hydroxylated hexagonal La2O3(0001), with 10.0 OH per nm², O atom (bonded to H and C, and to La of the surface; donating an H bond to O) of intact adsorbed MeOH, coverage 0.83 per nm² / r2SCAN ΔSCF on r2SCAN+rVV10 geometries (remark: its lab check passed, but had no case like this; one of several forms of this termination; the surface is metastable, as it has a lower form; the substrate's O line converged slowly; a bond of the surface opens) / O 1s CLS in the initial-state approximation, relative to the substrate peak: 2.39 eV
α-cristobalite SiO2(101) with 4.9 single silanols per nm², O atom (in CH3O3Zn; bonded to 2 O) of the adsorbed product of the step O-ZnMe* + O3 → O-Zn(OOOMe)* (earlier: ZnMe2 binds at O-H and loses Me as CH4), coverage 0.61 per nm² / r2SCAN ΔSCF on r2SCAN+rVV10 geometries (remark: its lab check passed, but had no case like this; the product may have lower forms) / O 1s CLS in the initial-state approximation, relative to the substrate peak: 2.77 eV